Simulation summary

When BaSnF6 [R-3m] is calculated with PBEsol, the heat of formation is -3.1 eV/atom.
We ran PET-OMat-S (machine-learned potential) on tetragonal ordered Zr1.5Hf0.5Cu [P4/mmm, No. 123] and found that its heat of formation is -0.1 eV/atom.
We ran HSE06 on orthorhombic CaZrNb2B8 [Immm, No. 71] and found that its heat of formation is -0.8 eV/atom.
We ran BEEF-vdW on hexagonal BaMg3Se4 [P6_3/mmc, No. 194] and found that its heat of formation is -1.4 eV/atom.
We ran rev-vdW-DF2 on orthorhombic BaSeS [Cmcm, No. 63] and found that its heat of formation is -1.5 eV/atom.
We ran LDA on hexagonal Ca3InAsO3 [P6_3/mmc, No. 194] and found that its heat of formation is -1.8 eV/atom.
When tetragonal CaFe2Si2N [I4/mmm, No. 139] is calculated with MS2 (remark: doubtful: it includes the strain energy of another functional's geometry), the heat of formation is -0.6 eV/atom.
When BAsO4 [F-43m] is calculated with MACE-MPA-0 (machine-learned potential), the heat of formation is -1.6 eV/atom.